Calculated properties

Task: estimate the r²SCAN result for a neutral O vacancy in delafossite AgScO2 [R-3m] (O-rich).
Answer: ΔE_f 4.8 eV

Q: What does r²SCAN give for the CaAl₂Ge₂(116) surface [I4/mmm]?
A: The work function Φ is 3.8 eV.

Task: estimate the a fit to the RPA's screening (on r2SCAN's bands) result for Ag₂MgIn₂S₅ [C222₁].
Answer: inverse screening length 1.22 Å⁻¹

Task: estimate the r²SCAN result for MnCo₃Ge₂ [P-3m1].
Answer: heat of formation -0.2 eV atom⁻¹

Q: What does r2SCAN+rVV10 give for Li2TcI6 [R-3]?
A: The heat of formation is -0.7 eV atom⁻¹.

Task: estimate the r²SCAN result for MnFe₃Ni₆ [P2₁/m].
Answer: largest atom-resolved magnetic moment 3.54 μ_B, μ_0M_s 1.72 T, absolute spin polarisation at the Fermi level 47 % and E(lowest non-FM order) − E(FM) 30 meV per magnetic atom

Q: What does r2SCAN+rVV10 give for CuRhSnS₄ [Imma]?
A: The mass density is 5.32 g/cm³, the energy relative to competing phases is -67 meV per atom and the cohesive energy (E_coh) is 4.28 eV atom⁻¹.

Q: What does r²SCAN give for Li3TlCl6 [C2/m]?
A: The heat of formation is -1.6 eV atom⁻¹.

Task: estimate the r²SCAN result for ZrTi2Co [P4/mmm].
Answer: shear modulus G 62 GPa and E 158 GPa

Q: What does r²SCAN give for Tl₃TaTe₄ [I-43m]?
A: The bulk modulus B_0 is 19 GPa.

Q: What does HSE06 give for ordered Mg₀.₂Zn₀.₈Te [I-4m2]?
A: The computed E_g^dir is 2.41 eV and the computed band-gap energy (incl. SOC) is 2.11 eV.

Task: estimate the r2SCAN+U result for PbNi₆Mn₂Te₃O₁₈ [P6₃/m].
Answer: largest atom-resolved magnetic moment 4.21 μ_B, μ_0M_s 0.00 T and E(lowest non-FM order) − E(FM) -17 meV per magnetic atom